Calculated properties

* InGaZnO<sub>4</sub> (P2/m, monoclinic), Sn substituting for Ga adjacent to an O self-interstitial (Sn<sub>Ga</sub>–O<sub>i</sub>), Ga and Zn ordered in rows, charge 0, spin 1/2, about C1 symmetry, nucleus: In with 6 O at 2.14 to 2.22 Å, 4.04 Å from the atom with the most spin: DFT-HSE06 (remark: this charge is never the stable one) quadrupole coupling eQVzz/h of ¹¹⁵In 161 MHz, field-gradient asymmetry η 0.47, net spin on the atom (in its Voronoi cell) 0.001 electrons, net s spin on the atom (in its PAW sphere) -0.001 electrons, net p spin on the atom (in its PAW sphere) 0.001 electrons, net d spin on the atom (in its PAW sphere) 0.001 electrons
* bixbyite In2O3 (Ia-3), Cr on In's site, charge +1, spin 1, on the In site with 6 O at a mean 2.19 Å, about C2 symmetry, nucleus: In with 6 O at 2.16 to 2.30 Å, 3.79 Å from the atom with the most spin, mean of 2 alike: DFT-HSE06 quadrupole coupling eQVzz/h of ¹¹⁵In 171 MHz, field-gradient asymmetry η 0.51, net spin on the atom (in its Voronoi cell) 0.001 electrons, net s spin on the atom (in its PAW sphere) 0.001 electrons